{"formula": "Al8AgCuNi2Pt4", "sg": "Imm2", "case": "+1% isotropic strain within the (001) plane", "xc": "DFT (PBE)", "remark": "doubtful", "strain energy [meV per atom]": 1.062}
{"formula": "IrCuAl2", "sg": "Cmme", "case": "+1.2% biaxial strain in the (010) plane", "xc": "PET-OMAD-S (machine-learned potential)", "strain energy [meV per atom]": 4.000, "mean in-plane stress σ_∥ (positive = tensile) [GPa]": 4.014}
{"formula": "BaB6", "sg": "Pm-3m", "case": "-1.5% isotropic strain within the (111) plane", "xc": "DFT (PBEsol)", "strain energy [meV per atom]": 5.307, "mean in-plane stress σ_∥ (positive = tensile) [GPa]": -5.199}
{"formula": "ZnSiN2", "sg": "R3m", "case": "-1.6% isotropic strain within the (0001) plane", "xc": "DFT (PBEsol)", "strain energy [meV per atom]": 7.173, "mean in-plane stress σ_∥ (positive = tensile) [GPa]": -6.846}